| compound | space group | theory | remark | result |
|---|---|---|---|---|
| Mn2Sc2Se5 | C2/m, monoclinic | r2SCAN+rVV10 | - | theoretical density 4.96 g/cm^3; energy relative to the most stable decomposition products 38 meV per atom; cohesive energy per atom 4.68 eV atom⁻¹ |
| Rh4O3 | R32, rhombohedral | r²SCAN | - | energy relative to the most stable decomposition products 73 meV per atom; density of states at the Fermi energy 0.40 per eV per atom |
| BaPt2O5 | P-6m2, hexagonal | r²SCAN | - | theoretical density 8.85 g/cm^3; energy relative to the most stable decomposition products 34 meV per atom; cohesive energy per atom 4.74 eV atom⁻¹ |
| Be4BC2N | R-3m, rhombohedral | r²SCAN | - | G 84 GPa; Young's modulus 217 GPa |
| ZrSn2O6 | Pbcn, orthorhombic | r2SCAN+rVV10 | - | ΔH_f -2.5 eV atom⁻¹ |
| ScVGe | P4/nmm, tetragonal | r²SCAN | the magnetic order is undecided | magnitude of the spin polarisation of the Fermi-level density of states 36 % |
| Co2Be(3 3 2) | I4/mcm, tetragonal | GGA-PBEsol | - | surface formation energy 2.9 J/m2 |
| Li2MgFeO4 | Pmn21 | r2SCAN+U | - | highest magnetic moment on any atom 3.17 μB; saturation magnetization 0.54 T; lowest energy among non-FM spin configurations, referenced to FM 4 meV per magnetic atom |
| MoSn3As6 | P21, monoclinic | r2SCAN+rVV10 | - | theoretical density 6.86 g/cm^3; energy relative to the most stable decomposition products 72 meV per atom; cohesive energy per atom 3.55 eV atom⁻¹; density of states at the Fermi energy 0.30 per eV per atom |
| PtIrBr7 | C2221 | r2SCAN+rVV10 | - | ΔH_f -0.3 eV atom⁻¹ |
| Au2NbSbO6 | C2/m, monoclinic | r2SCANh | - | V/N 15 A^3/atom |
| Mn2GaN | P63/mmc, hexagonal | r²SCAN | - | total magnetic moment per atom 0.0 Bohr magnetons per atom |
| MoSe | Pmm2, orthorhombic | PET-MAD, harmonic, on a structure that the potential relaxed and DFT didn't | - | MLIP-predicted lowest ω_opt(Γ) (< 0 if imaginary) 2 1/cm; ML-potential frequency of the top Gamma-point phonon excluding the LO shift 351 1/cm; MLIP-predicted frequency of the softest cell-doubling mode (negative for an unstable mode) -40 1/cm; MLIP minimum phonon frequency ω_min (negative if imaginary, otherwise 0) -40 1/cm; phonon ω_max (MLIP) 351 1/cm |
| RuSiO6 | P21/c, monoclinic | r2SCAN+rVV10 | - | ΔH_f -1.5 eV atom⁻¹ |
| Mg3AgSb3 | P3m1, trigonal | r2SCAN+rVV10 | - | V/N 25 A^3/atom |
| Fe2HfSe4 | P2/m, monoclinic | r2SCAN+rVV10 | - | V/N 21 A^3/atom |